First-principles data

ordered Mg0.5Zn0.5S (P3m1), superlattice with 1/1 periodicity by r2SCAN+rVV10 → mean atomic volume 20.9 Å^3/atom
Hf4Ga2BC (R3m), superlattice with 1/1 periodicity by LDA → computed energy gap 0.00 eV